DFT results

Crystal  Space group  Case  Functional  Remark  Result
glassy InGaZnO4  -  O atom (neighbours Zn at 1.94 Å (which has 4 O), Zn at 2.04 Å (4 O), In at 2.16 Å (5 O), In at 2.17 Å (6 O); 3.98 Å from the defect) at an O vacancy (charge 0; the missing O was bonded to 1 In, 1 Ga and 1 Zn; nearest metals Zn at 1.6 Å, Ga at 1.9 Å, In at 1.9 Å, Ga at 2.6 Å and Ga at 3.0 Å)  r2SCAN with half a core hole  such values missed their lab check; a learned potential made the glass  O K-edge XAS onset shift vs. the same atom in the defect-free structure 0.04 eV; centre-of-gravity shift of the O K-edge absorption spectrum with respect to the same atom in the defect-free cell 0.08 eV
clean AlN(0001)-(2×2) surface with Al adatoms  -  reaction Al(CH3)3(g) → Al(CH3)2* + CH3* (dissociative adsorption; Al(CH3)2 goes to the Al rest atom and CH3 to the Al adatom) at an adatom and the nearest rest atom (bare Al and bare Al), 1.00 nm² cell  r2SCAN+rVV10  -  change in the cell's outward dipole (with the products adsorbed, from the surface before the step) -0.06 e Å
the gas-phase reaction HN(CH3)2 + Si(OH)3(Si(OH)3) → SiH(OH)3 + Si(OH)3(N(CH3)2)  -  second reactant: a molecular model of an oxygen vacancy, which is an Si-Si bond; surface modeled: silica  r2SCAN-D4//ωB97X-D3(BJ)  not checked against measurements  heat of reaction ΔH at 298 K -89.3 kJ mol⁻¹
SiHF3 on Rh(211)  -  -  optB88-vdW//rev-vdW-DF2  the same calculation in rev-vdW-DF2 missed its lab check on binding energies; some starts fell apart, so it may be short-lived  G_ads (harmonic), 10 Pa, 200 °C 0.79 eV; G_ads (harmonic), 10 Pa, 300 °C 1.00 eV; G_ads (harmonic), 10 Pa, 400 °C 1.21 eV
alpha-quartz silicon dioxide  P3_221, No. 154  F interstitial defect paired with a F interstitial defect, charge -1, spin 1/2, about C1 symmetry, nucleus: O with 2 Si at 1.66 to 1.85 Å, with the most spin  HSE06  this charge is never the stable one; HSE06, which gave the structure, may spread the hole too far  ¹⁷O principal hyperfine coupling constant (smallest in magnitude) 36.7 MHz; intermediate-magnitude principal value of the ¹⁷O hyperfine tensor 37.1 MHz; largest-magnitude principal value of the ¹⁷O hyperfine tensor -239 MHz; core-polarization contribution to the ¹⁷O isotropic hyperfine coupling constant 77.1 MHz
NH2/NH-terminated amorphous Si3N4 (4.3 NH2/nm², 4.3 NH/nm²)  -  reaction RuCpEt(CO)2 → RuC9H10O2* (in which the surface's Si-N bond parts; RuCpEt(CO)2 = dicarbonyl(cyclopentadienyl)(ethyl)ruthenium) at a full inhibitor layer of acetic acid (bound by AcOH + NH2* → C2H3O2* + NH3; 4.3 per nm²), less one molecule per cell,, 1.16 nm² cell, gas at 10 Pa  transition-state theory on ωB97M-V//r2SCAN+rVV10  not checked against measurements; its edge-sharing tetrahedra may be unusually reactive; one patch of a glass that a learned potential made; the product can fall back, so it assumes a further step that takes 1 s; the slab has a lower form; with estimated vibrations  log10(r_net / s⁻¹) per site at 150 °C, competing reactions neglected -10.5; log10(r_net / s⁻¹) per site at 250 °C, competing reactions neglected -9.1; log10(r_net / s⁻¹) per site at 350 °C, competing reactions neglected -9.2
reaction N2H4* → 2 NH2* on Ru(0001) precovered with 1.9 (EtCp) per nm²  -  1.59 nm² cell  harmonic transition-state theory on RPBE//rev-vdW-DF2  any barrier to entering the layer is left out  log10 of the reactive sticking coefficient at 300 °C, neglecting site blocking by the layer -8.1
gaseous Mo(O)MeCl  -  name: chloro(methyl)oxomolybdenum  ωB97M-V//ωB97X-D3(BJ)  -  Mo 4d contribution to the orbital occupied by the extra electron at the optimized anion geometry 70 %; Mo 5s contribution to the orbital occupied by the extra electron at the optimized anion geometry 23 %; root-mean-square radius of the excess electron's orbital at the optimized anion geometry 1.6 Å
clean (-111)-oriented monoclinic HfO2 surface  -  F atom (bonded to C, and to Hf of the surface) of intact adsorbed CF4, coverage 0.76 per nm²  r2SCAN on r2SCAN+rVV10 geometries  -  initial-state Bader charge of F (no core hole) -0.67 e; QTAIM charge of F in the presence of the core hole, including the hole's charge 0.05 e; adsorbate Bader electron gain in the core-hole state (overstates charge transfer) 0.07
Mg substituting for one Al atom in the top layer of Al/Ni-terminated NiAl(110)  -  -  rev-vdW-DF2  -  Δz of Mg from the topmost clean-surface atoms (positive outward) 0.31 Å; Mg off-centering distance 0.31 Å; d_min(Mg–Ni) 2.63 Å; d_min(Mg–Al) 2.92 Å; partial charge on Mg from Bader analysis 1.41 e; maximum host-atom displacement Δr_max 0.12 Å
reaction TaH2(Cp)* → TaH2* + (Cp)* on Si-terminated TaSi2(10-12)  -  -  harmonic transition-state theory on rev-vdW-DF2  this method missed its lab check on barriers; the surface itself rearranges; the path may rise further; the barrier may be far too high, as the path may not begin at the reactant's lowest pose; only an estimate, as no saddle converged  log10 of the rate constant of the forward reaction in s⁻¹ at 200 °C -14.0; log10 of the rate constant of the forward reaction in s⁻¹ at 300 °C -9.2; log10 of the rate constant of the forward reaction in s⁻¹ at 400 °C -5.7; lg(k_rev/s⁻¹) at 300 °C, site-normalised, unit coverages 7.6
amorphous In-Zn mixed oxide with a molar In-to-Zn ratio of 1:2  -  O atom (bonded to 2 In and 2 Zn; 1.86 Å from the defect) at interstitial H (charge +1; as a hydroxyl; nearest metals Zn at 2.5 Å, In at 2.5 Å, In at 2.7 Å, In at 2.7 Å and In at 2.8 Å)  LAK on r2SCAN geometries  such values missed their lab check; a learned potential made the glass  electric quadrupole coupling constant C_Q of the O-17 nucleus -2.96 MHz
F⁻ production by DEA to gas-phase AsF2Br with AsFBr as the neutral fragment  -  -  CCSD(T)//ωB97X-D3(BJ)  not checked against measurements  thermochemical threshold at 0 K 1.39 eV
(2×1)-reconstructed Si(100) surface with one Si–OH and one Si–H per dimer, all Si–OH on the same side of the row  -  N atom (in C6H19N3Sn; bonded to H, 2 C and Sn; donating an H bond to O) of reacted Sn(NMe2)4 (split into C6H19N3Sn (with H from the slab, on Si) and C2H6N (on Si)), coverage 0.85 per nm²  r2SCAN on r2SCAN+rVV10 geometries  other products may be lower  initial-state Bader charge of N (no core hole) -1.26 e; QTAIM charge of N in the presence of the core hole, including the hole's charge -1.22 e; adsorbate Bader electron gain in the core-hole state (overstates charge transfer) 0.29
gaseous AlMe2(CH2SiMe3)  -  name: dimethyl(trimethylsilylmethyl)aluminium  r2SCAN-D4//ωB97X-D3(BJ)  not checked against measurements; the ion is at best metastable  adiabatic electron affinity EA_ad 0.18 eV; anion VDE 0.89 eV
pristine Mo(110)  -  surface Mo atom (bonded to 10 Mo, and to Ti of the adsorbate; level with the adsorbate-free surface's top heavy atom; one of 2 alike) beside the adsorbed product of the step Ti(NMe2)4 → Ti(NMe2)3* + NMe2*, coverage 0.89 per nm²  r2SCAN ΔSCF on r2SCAN+rVV10 geometries  its lab check passed, but had no case like this; the product may have lower forms  Fermi-referenced Mo 3d5/2 XPS binding energy calibrated to a single measured peak 227.56 eV; ΔE_B(Mo 3d5/2) relative to the substrate line -0.33 eV; initial-state Mo 3d5/2 chemical shift referenced to the substrate signal -0.30 eV; ΔBE_final(Mo 3d5/2) vs. substrate peak -0.03 eV